Simulation summary

Nb4Hf3C2N5 (space group P1, No. 1); DFT (LDA); D(E) averaged from about 0.4 eV below to about 0.4 eV above EF 0.341 states/eV per atom
Pt14HfMg (space group P4/mmm, No. 123); DFT-HSE06; D(E) averaged from about 0.4 eV below to about 0.4 eV above EF 0.766 states/eV per atom
(100) Ag3Au2Pd2 surface (space group C2/m, No. 12), 8.8 Å slab; r2SCAN+SOC (remark: doubtful: it includes the strain energy of another functional's geometry); surface energy γ 1.4 J m-2
(010) Sr6S5Se surface (space group C2/m, No. 12), 19.1 Å slab; r2SCAN+rVV10; EA 1.8 eV
SrGa2Al (space group Pnma); HISS; calculated Eg 0.0 eV
ordered PtS0.25Se1.5Te0.25 (space group P1, No. 1), Sb_{S} defect, substituted fraction x = 1/4; r2SCAN+rVV10; cell parameter a 3.765 Å; lattice constant b 6.521 Å; c lattice constant 11.12 Å; mean dopant–neighbour distance over the 3 closest atoms 2.656 Å; per-atom volume change ΔV/V0 0.473 %
(10-10) Sn2Al3CoZr3 surface (space group P-62m, No. 189), 18.1 Å slab; DFT-PBEsol; surface energy γ 1.2 J m-2
(100) Zn2CdSTe2 surface (space group Imm2, No. 44), 12.6 Å slab; DFT-HSE06; ionisation energy 5.8 eV
Ta3NbV6Si6 (space group Amm2), Pb substituting for V (14-fold site), 8.33% Pb; DFT-r2SCAN; cell parameter a 4.930 Å; lattice constant b 12.81 Å; c lattice constant 7.287 Å; mean dopant–neighbour distance over the 14 closest atoms 3.002 Å; per-atom volume change ΔV/V0 2.501 %
Tl2HgSe2 (space group Pbam); DFT-PBEsol; average volume per atom 29 Å³ per atom
ordered Cd0.75Zn0.25S0.25Te0.75 (space group Amm2, No. 38); DFT-PBEsol; average volume per atom 30 Å³ per atom
TiAl3-type Pd3Ta, Pb_{Ta} defect, substituted fraction x = 1/9; DFT-r2SCAN; D(E) averaged from about 0.4 eV below to about 0.4 eV above EF 0.378 states/eV per atom
(001) scheelite-type MoBaO4 surface, 6.3 Å slab; r2SCAN+rVV10; ionisation energy 7.0 eV
Ag3CuO4 (space group Fmmm, No. 69); DFT-r2SCAN; transverse sound velocity vt of the polycrystalline aggregate 1.139 km s⁻¹; Debye characteristic temperature from elastic data 162.3 K
Sn3AuBa (space group I4mm, No. 107), In_{Au} defect, substituted fraction x = 1/5; DFT-PBEsol (remark: doubtful); substitutional energy 1.1 eV
CoCa2TeO6 (space group P21/c, No. 14); rMS-RPBEl (remark: doubtful: it includes the strain energy of another functional's geometry); enthalpy of formation -1.8 eV per atom